Simulation summary

When Ga3Y8Te4S (R-3m, No. 166) is calculated with r²SCAN+rVV10, the states at the Fermi level is 0.42 per eV per atom.
When RhRuZrSc (P4mm, No. 99) is calculated with r²SCAN, the width of hyperbolic range is 0.00 eV and the mean interband ε2 from 800 to 2500 nm is 42.
When RhLaAsO (P4/nmm, No. 129) is calculated with r²SCAN, the quadrupole coupling size (O) is 0.531 MHz and the highest NQR line (O) is 0.159 MHz.
When Sc2GeSi (P21/m) is calculated with r²SCAN, the nearest neighbours (Ge–Si) is 2.51 Å, the nearest neighbours (Sc–Si) is 2.76 Å and the nearest neighbours (Sc–Ge) is 2.77 Å.
We ran r²SCAN shifted to the HSE06 gap on zinc-blende beryllium monoxide and found that its onset of direct absorption at 10 per μm is 9.91 eV, its direct absorption at 589 nm is 0.00 per μm and its efficiency of an ideal solar cell 0.5 μm thick by direct absorption is 0.0 %.
We ran r²SCAN on ZnCoZr2 (P4/mmm, No. 123) and found that its nearest neighbours (Zr–Co) is 2.79 Å and its nearest neighbours (Zr–Zn) is 2.87 Å.
When BaLaMn2O5 (P4/mmm) is calculated with r²SCAN+U, the states at the Fermi level per eV per atom of its element (Ba 5d) is 0.001, the states at the Fermi level per eV per atom of its element (La 5d) is 0.007, the states at the Fermi level per eV per atom of its element (La 4f) is 0.007, the states at the Fermi level per eV per atom of its element (Mn 3d) is 0.19 and the states at the Fermi level per eV per atom of its element (O 2p) is 0.056.
We ran r²SCAN on NiTi3 (Cmcm, No. 63) and found that its theoretical band gap is 0.0 eV.
When Pt3NiGe2 (Ibam, No. 72) is calculated with r²SCAN, the interband ε2 (0.5 eV) is 50, the interband ε2 (0.75 eV) is 40, the interband ε2 (1 eV) is 38, the interband ε2 (1.25 eV) is 38, the interband ε2 (1.5 eV) is 34 and the interband ε2 (2 eV) is 20.
When PuBr2F4 (P-1, No. 2) is calculated with r²SCAN+rVV10, the states at Fermi level with spin-orbit coupling is 0.49 per eV per atom.
We ran r²SCAN on InScNa2Se4 (P2/m, No. 10) and found that its energy above hull is 17 meV/atom, its cohesive energy is 3.75 eV/atom and its density is 4.59 g/cm³.
When Mo2FeCsO8 (P-3m1, No. 164) is calculated with r²SCAN+U, the mean electron mass is 3.30 electron masses.